DFT results

* monoclinic yttrium tantalum niobium oxide Y6TaNbO14 [C2/m]: r2SCAN meta-GGA (remark: doubtful: it includes the strain energy of another functional's geometry) E_mix (ref. Y3TaO7 and Y3NbO7, both Cmcm) 0.020 meV/atom